First-principles data

compound  space group  system  method  electron effective mass [mₑ]
rock-salt CsF  Fm-3m  +1.6% uniaxial strain along [001]  rSCAN  0.42
YAgOS  R$\bar{3}$m, rhombohedral  -  AM05  0.40